DFT results

- Sr(N3)Br (P2_1/m): HSE06 calculated direct band gap 5.22 eV, calculated SOC-corrected band gap 5.07 eV, calculated SOC-corrected minimum direct gap 5.08 eV
- Zr5Ru6Zn (Immm): r2SCAN Zr 4d projected DOS at the Fermi level (states/eV per Zr atom) 0.26, Ru 4d projected DOS at the Fermi level (states/eV per Ru atom) 0.30, Zn 3d projected DOS at the Fermi level (states/eV per Zn atom) 0.013
- TiTaMnFe (P4mm): r2SCAN N(EF) with SOC 0.28 per eV per atom, SOC-corrected cohesive energy 5.15 eV per atom
- MnAuZn2 (I4/mmm): r2SCAN E_form -0.19 eV per atom
- Cs2AlBS4 (Fddd): r²SCAN+rVV10 Cs 5p orbital occupancy per atom 6.0, normalized first moment of the occupied Cs 5p projected density of states about the VBM -7.98 eV, Al 3p orbital occupancy per atom 1.6, B 2p orbital occupancy per atom 2.2, S 3p orbital occupancy per atom 4.8, normalized first moment of the occupied S 3p projected density of states about the VBM -2.12 eV
- Li2FeO2 (C2/m): r²SCAN+U me* along [10−1] 0.62 m₀, electron mass parallel to the b-axis 0.67 m₀, me* along [101] 1.2 m₀
- Sc2Pd4CuSn (R-3m): r2SCAN mean atomic volume 16.4 A^3/atom
- Y6SbP4 (Cmcm): r2SCAN average Bader charge of Y 1.67 e, average Bader charge of Sb -1.96 e, average Bader charge of P -2.02 e
- Mn2Co5Ga3 (R-3m): r2SCAN average Bader charge of Mn 0.54 e, average Bader charge of Co -0.36 e, average Bader charge of Ga 0.23 e
- BaAg2InGa (Imm2): r2SCAN L* value 83, a* coordinate in CIELAB color space -2, b* value 5, CIELAB chroma C* 5
- Na2AgCeBr6 (C2): r²SCAN+U calculated band gap 2.13 eV
- Tutton salt (NH4)2Fe(SO4)2·6H2O: r²SCAN+U+rVV10 N 2p orbital occupancy per atom 4.2, normalized first moment of the occupied N 2p projected density of states about the VBM -8.88 eV, H 1s orbital occupancy per atom 0.4, normalized first moment of the occupied H 1s projected density of states about the VBM -9.06 eV, Fe 3d orbital occupancy per atom 6.2, normalized first moment of the occupied Fe 3d projected density of states about the VBM -3.10 eV
- CaPt2Al4 (Pnma): r2SCAN Im ε_inter at ħω = 3 eV 7.6, Im ε_inter at ħω = 5 eV 7.2
- MgIr3Al2 (Cmmm): r2SCAN L* value 73, a* coordinate in CIELAB color space 0.00, b* value 1, CIELAB chroma C* 1
- BaPuCl4 (C2/c): r²SCAN+rVV10 electron effective mass m* 2.40 m₀
- NiTe (nickel(II) telluride) (R-3m): r²SCAN+rVV10 volume-normalised absorption cross-section of a small spherical particle in water over 400–700 nm 33 μm²/μm³, volume-normalised absorption cross-section of a small spherical particle in water over 700–1350 nm 5.8 μm²/μm³